First-principles data

We ran r²SCAN with semicore states on a Zn atom (bonded to 4 O at 1.86 to 2.10 Å) in amorphous InGaZnO4 (cooled at 3 K/ps) (defect-free, quenched sample 8) (remark: such values missed their lab check; a learned potential made the glass) and found that its ⁶⁷Zn quadrupolar coupling constant C_Q is -30.8 MHz.